crystal  symmetry  system  theory  result
TaN (tantalum nitride)  P-62m  ε phase, (01-10)[2-1-10] shear, other stress components relaxed  DFT-r2SCAN  strain normal to the plane (at 21% shear strain) 0.2 %; strain normal to the plane (at 24.5% shear strain) 0.0 %; strain normal to the plane (at 25.6% shear strain) -0.2 %; strain normal to the plane (at 28% shear strain) -1.0 %
Ge (germanium)  Fd-3m  ordered alloy with Sn substituting for 1 of 8 Ge atoms, P-43m Ge7Sn cell, zero net charge, (111)[11-2] shear deformation with all other strains free to relax  DFT-r2SCAN  strain normal to the plane (at 21% shear strain) 0.4 %; strain normal to the plane (at 24.5% shear strain) 0.3 %; strain normal to the plane (at 28% shear strain) 0.3 %; strain normal to the plane (at 31.5% shear strain) 0.1 %; strain normal to the plane (at 35% shear strain) -0.2 %